{"compound": "Al5N2P2Sb", "space_group": "I-4m2", "method": "DFT (r2SCAN)", "mass per unit volume [g/cm³]": 3.406, "mean nearest-neighbor separation [Å]": 2.144, "lattice parameter along the a axis [Å]": 3.577, "unit-cell edge length c [Å]": 26.42}
{"compound": "orthorhombic Mo3B4", "space_group": "#71", "method": "DFT (PBEsol)", "average DOS within approximately ±0.2 eV of the Fermi level [states/eV per atom]": 0.437, "polycrystalline shear modulus in the Voigt-Reuss-Hill approximation [GPa]": 194.7, "E_VRH [GPa]": 487.1, "polycrystalline Poisson's ratio ν (Hill average)": 0.251, "polycrystalline longitudinal elastic wave velocity vl [km/s]": 8.409, "vt (polycrystal) [km/s]": 4.849}